First-principles data

* bare TiN(100), surface Ti atom (bonded to 5 N, and to S of the adsorbate; 0.1 Å below the adsorbate-free surface's top heavy atom) beside intact adsorbed MeSH, coverage 0.86 per nm²: r²SCAN+rVV10 distance from Ti to its nearest bonded N neighbour 2.07 Å, longest Ti–N bond 2.13 Å, Ti–S(ads) bond length 2.66 Å